First-principles data

Q: What does r²SCAN+rVV10 give for ScTiNi4Al2 (P4/mmm)?
A: The V/N is 12.9 Å³ per atom.

Task: estimate the HISS+SOC result for In2GaAl3As4Sb2 (Cm).
Answer: V/N 26.3 Å³ per atom

Q: What does r2SCAN meta-GGA give for NiPtCuAl (#47)?
A: The V/N is 12.6 Å³ per atom.

Task: estimate the DFT (PBEsol) result for CsBa2O6At (R-3).
Answer: V/N 19.4 Å³ per atom

Task: estimate the PET-MAD-S 1.6 (machine-learned potential) result for Al6P5As (#21) (uniaxial [010] strain of +1.6%).
Answer: V/N 21.0 Å³ per atom

Q: What does r2SCAN meta-GGA give for spinel zinc orthostannate (#227)?
A: The V/N is 11.5 Å³ per atom.

Task: estimate the r²SCAN+D3(BJ) result for SnReS3Se (#156).
Answer: V/N 20.8 Å³ per atom

Task: estimate the r2SCAN meta-GGA result for ZrRhCo4 (F-43m).
Answer: V/N 12.9 Å³ per atom

Task: estimate the r²SCAN+rVV10 result for Al3GaSi2O10 (#34).
Answer: V/N 10.8 Å³ per atom

Q: What does BEEF-vdW give for KYIn2I5Cl (#1)?
A: The V/N is 47.2 Å³ per atom.

Task: estimate the r2SCAN meta-GGA result for Ti2BTe (R-3m).
Answer: V/N 16.3 Å³ per atom

Q: What does HSE06 hybrid DFT give for Ca2SiSe5 (#8)?
A: The V/N is 26.7 Å³ per atom.